With scalar-relativistic MP2, we obtain for the hafnium–thallium neutral-atom pair in isolation (lowest-energy electronic solution found, vs. two non-interacting atoms) (remark: not checked against measurements) an interaction potential at an internuclear distance of 0.9 Å of 524.7 eV, an interaction potential at an internuclear distance of 1 Å of 324.1 eV and an interaction potential at an internuclear distance of 1.1 Å of 205.9 eV.